We ran rev-vdW-DF2//r²SCAN+rVV10 on the etch step (*Ge)2(*SiH)Ge• + F2(g) → (*Ge)2(*SiH)GeF + F(g) (the dangling bond taking F from F2) on Si0.5Ge0.5(100)(2×1) with two H per dimer (one on each atom) (supercell cross-section 1.22 nm²) (remark: r2SCAN+rVV10 missed its lab check on barriers; no saddle was found; one random arrangement of the alloy; other bonds change too; semilocal DFT tends to lower or remove radicals' barriers) and found that its largest forward energy span between any two states of the reaction profile, including desorption is 3.90 eV.
When the reaction O-H* + MoO2Cl2 → O-MoO2Cl* + HCl (first ligand exchange) on amorphous HfO2 with a surface OH concentration of 6.7 per nm² (periodic surface cell, 1.19 nm²) is calculated with ωB97M-V//r²SCAN+rVV10 (remark: r2SCAN+rVV10 missed its lab check on barriers; one patch of a glass that a learned potential made; other bonds change too; the path ends above the lowest product, and the step's own rise may be far lower; the saddle may be that of another motion), the maximum uphill energy along the full pathway through desorption, from any state to any later one is 1.32 eV.
We ran ωB97M-V//r²SCAN+rVV10 on the ligand transfer F* + SiBr4 → Br* + SiFBr3, which hands Br to a top Ga atom (originally bonded to 3 F and 2 O) on fluorine-passivated β-Ga2O3(010) with 11.6 fluorine atoms per nm² (1.37 nm^2 surface supercell) (remark: r2SCAN+rVV10 missed its lab check on barriers; a more strongly bound state lies off this path; the saddle covers only part of the step; the surface is metastable, as it has a lower form) and found that its effective activation energy Ea,eff (largest uphill climb from any state to a later one, desorption included) is 0.73 eV.
We ran ωB97M-V//r²SCAN+rVV10 on the ligand transfer F* + SOCl2 → Cl* + SOFCl, which hands Cl to a top Zn atom (originally bonded to 5 F) on ZnF2(110) (1.65 nm² cell) (remark: r2SCAN+rVV10 missed its lab check on barriers; a lower path may exist; a more strongly bound state lies off this path) and found that its effective activation energy Ea,eff (largest uphill climb from any state to a later one, desorption included) is 0.84 eV.
When outward diffusion of F at the Si/Ti-terminated Ti5Si3(0001) surface (the most weakly bound atom of an adsorbed layer of 10.4 F atoms/nm² (5 per cell), with the others left on the surface, from its most stable site 2.15 to 4.3 Å deep to that up to 2.15 Å deep) is calculated with r²SCAN+rVV10 on rescaled rev-vdW-DF2 geometries (remark: not checked against measurements; the slab may have a lower magnetic state), the overall energy barrier without zero-point correction is 1.09 eV.
We ran HSE06-D3(BJ)//r²SCAN+rVV10 on the ligand transfer F* + SnCl4 → Cl* + SnFCl3, which hands Cl to a top Al atom (originally bonded to 3 O and 3 F) on F-terminated α-Al2O3(0001) (15.3 F/nm²) (1.37 nm^2 surface supercell) (remark: r2SCAN+rVV10 missed its lab check on barriers; a lower path may exist; a surface atom is also pulled from its site; the product has a lower form) and found that its effective activation energy Ea,eff (largest uphill climb from any state to a later one, desorption included) is 3.64 eV.
We ran r²SCAN+rVV10 on the reaction O-H* + O-Y(MeCp)2* → (O)2Y(MeCp)* + MeCpH (later ligand exchange; following O-H* + Y(MeCp)3 → O-Y(MeCp)2* + MeCpH; the grafted Y is bonded to one O and one OH of the surface) on amorphous SiO2 with 4.1 OH per nm² (1.45 nm² cell) (remark: this method missed its lab check on barriers; one patch of a glass that a learned potential made; the path ends above the lowest product, and the step's own rise may be far lower) and found that its maximum rise in energy from any state to a later one on the full reaction and desorption profile is 1.94 eV.
We ran HSE06-D3(BJ)//r²SCAN+rVV10 on the etch step (*Ge)GeF3 + H(g) → *Ge• + GeHF3(g) (H• breaking the last Ge-Ge back bond) on Ge(111) covered by 1 ML H (one per top Ge atom) (1.25 nm^2 surface supercell) (remark: this method missed its lab check on barriers; no saddle was found; semilocal DFT tends to lower or remove radicals' barriers) and found that its effective activation energy Ea,eff (largest uphill climb from any state to a later one, desorption included) is 0.33 eV.
When inward diffusion of Cl at the Si-terminated hexagonal MoSi2(10-11) surface (1.4 Cl atoms/nm², from its most stable site on the surface to that up to 2.15 Å deep) is calculated with BEEF-vdW on rescaled rev-vdW-DF2 geometries (remark: not checked against measurements; a lower route may have been missed; the saddle leads to a state with a displaced host atom), the overall energy barrier without zero-point correction is 8.07 eV.
When inward migration of H at the ZrSi2(021) surface with Si termination (axes c < a < b, the most weakly bound atom of an adsorbed layer of 9.8 H atoms/nm² (6 per cell), with the others left on the surface, from its most stable site up to 2.58 Å deep to that 2.58 to 5.16 Å deep) is calculated with r²SCAN+rVV10 on rescaled rev-vdW-DF2 geometries (remark: not checked against measurements), the overall energy barrier without zero-point correction is 0.39 eV.
We ran RPBE//r²SCAN+rVV10 on the reaction O-H* + Si2Cl6 → O-Si(SiCl3)Cl2* + HCl (first ligand exchange; SiCl3 = trichlorosilyl) on hydroxylated anatase TiO2(001) surface with a terminal OH density of 4.7 nm⁻² (periodic surface cell, 1.28 nm²) (remark: r2SCAN+rVV10 missed its lab check on barriers; other bonds change too; the path ends above the lowest product, and the step's own rise may be far lower; the saddle may be that of another motion) and found that its maximum uphill energy along the full pathway through desorption, from any state to any later one is 1.19 eV.
We ran HSE06-D3(BJ)//r²SCAN+rVV10 on the ligand transfer F* + TiCl4 → Cl* + TiFCl3, which hands Cl to a top Sn atom (originally bonded to 5 O and 1 F) on fluorinated rutile SnO2(110) (9.3 F/nm²) (1.29 nm^2 surface supercell) (remark: r2SCAN+rVV10 missed its lab check on barriers; a higher saddle may lie on the way; a more strongly bound state lies off this path; sensitive to the slab's thickness) and found that its effective activation energy Ea,eff (largest uphill climb from any state to a later one, desorption included) is 0.55 eV.
When the ligand transfer F* + Hhfac → hfac* + HF, which hands hfac to a top Ca atom (originally bonded to 7 F) on CaF2(111) surface (1.52 nm^2 surface supercell) is calculated with RPBE//r²SCAN+rVV10 (remark: r2SCAN+rVV10 missed its lab check on barriers; a higher saddle may lie on the way; a lower path may exist; no saddle was found), the effective activation energy Ea,eff (largest uphill climb from any state to a later one, desorption included) is 1.06 eV.
We ran r²SCAN+rVV10 on the ligand transfer F* + SiHCl(CH3)2 → Cl* + SiHF(CH3)2, which hands Cl to a top Al atom (originally bonded to 6 F) on α-AlF3(01-12) at its sixfold site (1.92 nm² cell) (remark: this method missed its lab check on barriers; a lower path may exist; a more strongly bound state lies off this path; the barrier may be largely the molecule's release from another site; the saddle may be that of another motion) and found that its effective activation energy Ea,eff (largest uphill climb from any state to a later one, desorption included) is 1.56 eV.
We ran RPBE on rescaled rev-vdW-DF2 geometries on O diffusion into the Cu(100) surface (O_ads → O_sub for the weakest-bound of 3 adatoms per cell (5.1 atoms nm⁻²), minimum-energy sites, subsurface site taken within the first 2.15 Å, coadsorbates staying on the surface) (remark: not checked against measurements) and found that its overall energy barrier without zero-point correction is 1.65 eV.
When the reaction O-H* + TiCl4 → O-TiCl3* + HCl (first ligand exchange) on OH-covered bixbyite Y2O3(111), bridging OH site density 3.1 per nm² (periodic surface cell, 1.94 nm²) is calculated with RPBE//r²SCAN+rVV10 (remark: r2SCAN+rVV10 missed its lab check on barriers; a lower path may exist; other bonds change too), the maximum uphill energy along the full pathway through desorption, from any state to any later one is 0.71 eV.
When inward diffusion of N at the Al-terminated gamma-TiAl(110) surface (indices of the four-atom cell, the most weakly bound atom of an adsorbed layer of 4.4 N atoms/nm² (3 per cell), with the others left on the surface, from its most stable site up to 2.15 Å deep to that 2.15 to 5 Å deep) is calculated with r²SCAN+rVV10 on rescaled rev-vdW-DF2 geometries (remark: not checked against measurements; the slab may have a lower magnetic state; the shallow and deep sites lie at nearly one depth), the overall energy barrier without zero-point correction is 2.22 eV.
We ran BEEF-vdW on rescaled rev-vdW-DF2 geometries on inward migration of fluorine at the stepped (321) surface of molybdenum (F_ads → F_sub for the weakest-bound of 6 adatoms per cell (10.8 atoms nm⁻²), minimum-energy sites, subsurface site taken within the first 2.15 Å, coadsorbates staying on the surface) (remark: not checked against measurements; a lower route may have been missed) and found that its overall energy barrier without zero-point correction is 5.03 eV.
When outward migration of hydrogen at the Ni/Si-terminated (010) surface of NiSi (b < a < c, H adlayer at 10.4 nm⁻² (6/cell), most weakly held adatom, most stable subsurface site (≤ 2.15 Å) to most stable surface site, coadsorbed atoms left on the surface) is calculated with r²SCAN+rVV10 on rescaled rev-vdW-DF2 geometries (remark: not checked against measurements), the overall energy barrier without zero-point correction is 0.21 eV.
When the etch step *RuO + *Cl → RuOCl(g) (the Ru is an adatom, and takes Cl from the terrace) on Ru(10-10) with 1.1 Cl per nm² on its terrace (0.92 nm² cell) is calculated with rev-vdW-DF2//r²SCAN+rVV10 (remark: not checked against measurements; its electronic state is in doubt; r2SCAN+rVV10's magnetism here may be an artefact; the open-shell product is less sure; the saddle may be that of another motion), the effective activation energy Ea,eff (largest uphill climb from any state to a later one, desorption included) is 6.61 eV.
We ran BEEF-vdW on rescaled rev-vdW-DF2 geometries on oxygen ingress at the Al/Co-terminated (110) face of CoAl (O_ads → O_sub for the weakest-bound of 3 adatoms per cell (4.4 atoms nm⁻²), minimum-energy sites, subsurface site taken within the first 2.15 Å, coadsorbates staying on the surface) (remark: not checked against measurements; a lower route may have been missed; the saddle leads to a state with another adatom moved) and found that its overall energy barrier without zero-point correction is 2.32 eV.
We ran r²SCAN+rVV10 on the ligand transfer F* + SiCl(CH3)3 → Cl* + SiF(CH3)3, which hands Cl to a top Ga atom (originally bonded to 5 F) on GaF3(01-12) at its fivefold site (2.01 nm² cell) (remark: this method missed its lab check on barriers; a lower path may exist; a more strongly bound state lies off this path; the ligand ends on another atom) and found that its effective activation energy Ea,eff (largest uphill climb from any state to a later one, desorption included) is 0.95 eV.
When the etch step (*C)3Si• + Cl2(g) → (*C)3SiCl + Cl(g) (the dangling bond taking Cl from Cl2) on 4H-SiC(0001), with one H on each top Si atom (0.98 nm² cell) is calculated with HSE06-D3(BJ)//r²SCAN+rVV10 with a CCSD(T) cluster correction (remark: this method missed its lab check on barriers; its electronic state is in doubt; no saddle was found; on the hexagonally stacked one of this polytype's two terraces; semilocal DFT tends to lower or remove radicals' barriers), the largest forward energy span between any two states of the reaction profile, including desorption is 0.07 eV.
We ran HSE06-D3(BJ)//r²SCAN+rVV10 on the etch step *OH + *OH → *O + H2O(g) (H2O forming from OH and a neighbouring OH; once the site has reacted with 2 HBr) on clean wurtzite ZnO(10-10) surface (supercell cross-section 1.34 nm²) (remark: not checked against measurements; a higher saddle may lie on the way; includes a rearrangement after desorption; the initial surface may have a lower form) and found that its largest forward energy span between any two states of the reaction profile, including desorption is 2.13 eV.
We ran RPBE on rescaled rev-vdW-DF2 geometries on nitrogen ingress at the Co/Si-terminated (100) face of CoSi (N coverage 1.3 atoms/nm², from the most stable surface site to the most stable subsurface site up to 2.15 Å deep) (remark: not checked against measurements) and found that its overall energy barrier without zero-point correction is 2.22 eV.
We ran r²SCAN+rVV10 on the reaction N-H* + Hf(NMe2)4 → N-Hf(NMe2)3* + HNMe2 (first ligand exchange) on TaN(0001) (θ phase), NH-terminated with every next-layer N site filled by NH (periodic surface cell, 0.89 nm²) (remark: this method missed its lab check on barriers; a higher saddle may lie on the way; crowded by its periodic images; includes a rearrangement after desorption; its electronic state is in doubt) and found that its maximum uphill energy along the full pathway through desorption, from any state to any later one is 0.57 eV.
When the reaction N-H* + N-Ga(NH2)2* → (N)2Ga(NH2)* + NH3 (condensation; following N-H* + GaMe3 → N-GaMe2* + CH4 and then N-GaMe2* + NH3 → N-GaMe(NH2)* + CH4 and then N-GaMe(NH2)* + NH3 → N-Ga(NH2)2* + CH4; the grafted Ga is bonded to one N and one NH2 of the surface) on β-Si3N4(0001) with respective NH2 and NH surface densities of 6.0 and 6.0 nm⁻² (slab area 1.50 nm² per cell) is calculated with rev-vdW-DF2//r²SCAN+rVV10 (remark: not checked against measurements; a higher saddle may lie on the way; the path ends above the lowest product, and the step's own rise may be far lower; the saddle covers only part of the step), the maximum rise in energy from any state to a later one on the full reaction and desorption profile is 0.88 eV.